Calculated properties

ScPt2Pb (Fm-3m) | r2SCAN | volume: 18.7 Å3/atom
VCr7 (Pm-3) | LDA (VWN) (remark: doubtful: it includes the strain energy of another functional's geometry) | alloy formation energy referenced to the Pm-3n phases of chromium and vanadium: 10.06 meV/atom
Hf4RuAl (I422) | PBEsol | lowest zone-center optical phonon frequency (negative if imaginary): 10.05 cm-1
SrGeF6 (strontium hexafluorogermanate) (Fm-3m) | PBEsol | heat of formation: -3.08 eV atom⁻¹
MgZn3Se4 (P-4m2) | PBEsol | ΘD (elastic): 260.4 K
ScCu5 (P6/mmm) | r2SCAN | DOS within ~0.2 eV of EF: 0.553 states/eV per atom | intraband plasma frequency ωp (isotropic average): 5.785 eV | in-plane Drude plasma frequency: 4.684 eV | Drude plasma energy ħω_p along the c axis: 7.518 eV | (ρλ)_avg over directions: 9.368 10⁻¹⁶ Ω m² | basal-plane resistivity scaling figure of merit (ρ0λ): 12.91 10⁻¹⁶ Ω m²
Nb2MoZn (P4/mmm), [110] axis strained uniaxially by -2.25% | r2SCAN | DOS within ~0.2 eV of EF: 0.433 states/eV per atom | ΔE vs. the undeformed cell: 5.553 meV/atom | uniaxial stress σ (positive in tension): -4.880 GPa
Zr4NiPd (P4/mmm) | r2SCAN | volume: 19.3 Å3/atom
Ag2Ga2S3Te (C2) | PET-OMat-S (machine-learned potential) | lowest zone-center optical phonon frequency (negative if imaginary): 16.23 cm-1
MgSb2C2 (P-3m1) | PET-OMat-S (machine-learned potential) | second-order elastic constant C44: 0.57 GPa | Hill-averaged Poisson ratio: 0.233
TiMnIrSn (F-43m) | PBEsol | highest Gamma-point phonon wavenumber of the calculated cell: 272.9 cm-1
M-type lutetium tantalate | HSE06 | calculated direct band gap: 5.785 eV